First-principles data

Compound & Case & Theory & Remark & Defect-induced initial-state O 1s core-level shift for one atom 1.0 Å from the defect center [eV] & Defect-induced initial-state Si 2p core-level shift for one atom 2.3 Å from the defect center [eV] & Initial-state O 1s BE shift due to the defect for the atom with the lower of 2 distinct values 2.5 Å from its center [eV] & Change in O 1s binding energy on introducing the defect (initial-state model, single atom, higher in value of 2 kinds of site 2.5 Å from the defect centre) [eV] & Defect-induced initial-state Si 2p core-level shift for one atom 2.5 Å from the defect center [eV] & Defect-induced initial-state O 1s core-level shift for one atom 2.6 Å from the defect center [eV] \\
\hline
SiO2 on Si(110) & interstitial H (charge +1; 1.2 Å into the amorphous SiO2 from the interface; nearest its centre are H at 0.0 Å, O at 1.0 Å and Si at 2.3 Å) in a stack & PBEsol on HSE06 geometries & atoms' shifts narrowly missed their lab check; one small model of the interface & 2.91 & 1.26 & 0.60 & 0.71 & 0.92 & 0.55 \\